## BaNiZnCl6 [P312]
PBEsol results
lowest zone-center optical phonon frequency (negative if imaginary): 54.65 cm⁻¹

## Ru2CuZn [P4mm]
PET-MAD-S 1.6 (machine-learned potential) results
lowest zone-center optical phonon frequency (negative if imaginary): 132.6 cm⁻¹

## Ge4SSe4Sn [R3m]
PET-OMat-S (machine-learned potential) results
lowest zone-center optical phonon frequency (negative if imaginary): 35.67 cm⁻¹

## F6NiSn2 [P-3]
BEEF-vdW results
lowest zone-center optical phonon frequency (negative if imaginary): 71.25 cm⁻¹